DFT results

cubic TiMn3Co4 intermetallic in Im-3m by r²SCAN (remark: doubtful) -> electronic density of states near the Fermi level (within about 0.4 eV) 0.534 states/eV per atom, spin polarization near the Fermi level 48.50 %, max. atomic spin moment m_s 3.251 Bohr magnetons, mixing enthalpy with respect to Pm-3m TiCo and Pm-3m MnCo -89.14 meV per atom
Pd4Au3Al in I4/mmm, neutral Au-on-Al antisite, 32-atom cell by GGA-PBEsol -> electronic density of states near the Fermi level (within about 0.4 eV) 0.578 states/eV per atom
trigonal Ta2NbCN2 in P3m1, B(N) (next to 6 Ta), 1 out of 8 by GGA-PBEsol -> electronic density of states near the Fermi level (within about 0.4 eV) 0.502 states/eV per atom
monoclinic Ge6Si5C in Pm, As(Ge) (site 2 of 6), 1 out of 12 by HSE -> electronic density of states near the Fermi level (within about 0.4 eV) 0.104 states/eV per atom
tetragonal ordered Hf0.25Ti0.25Zr1.5Pd in I4mm by LDA -> electronic density of states near the Fermi level (within about 0.4 eV) 0.769 states/eV per atom
LaIrRhSb2 in P4/nmm by r²SCAN -> electronic density of states near the Fermi level (within about 0.4 eV) 0.599 states/eV per atom
tetragonal Co8Ga intermetallic in I4/mmm by LDA -> electronic density of states near the Fermi level (within about 0.4 eV) 1.171 states/eV per atom, spin polarization near the Fermi level -37.75 %, max. atomic spin moment m_s 1.416 Bohr magnetons
hexagonal Y10In3Sn3 intermetallic in P-62m, Bi(Sn), 1 out of 6 by GGA-PBEsol -> electronic density of states near the Fermi level (within about 0.4 eV) 0.917 states/eV per atom